DFT results

We ran r²SCAN+rVV10 on a C atom (bonded to 3 H and Si; one of 3 alike) of intact adsorbed SiMe3(NMe2) on bare C54-TiSi2(001) (coverage 0.64 per nm²) (remark: the thin slab distorts; the surface is metastable, as it has a lower form; a bond of the surface opens) and found that its bond length C-H is 1.09 Å, its bond length C-Si is 1.88 Å and its height above the adsorbate-free surface's top heavy atom is 5.3 Å. We ran a collision-limit estimate on r²SCAN-D4//PBE0-D3(BJ) on the gas-phase reaction Ir(C5Me5)(C2H4)2 → Ir(C2H4)2 + C5Me5 (remark: not checked against measurements) and found that its log10 of an upper bound on the high-pressure rate constant in s⁻¹ (200 °C) is -15.4, its log10 of an upper bound on the high-pressure rate constant in s⁻¹ (300 °C) is -9.1 and its log10 of an upper bound on the high-pressure rate constant in s⁻¹ (400 °C) is -4.6.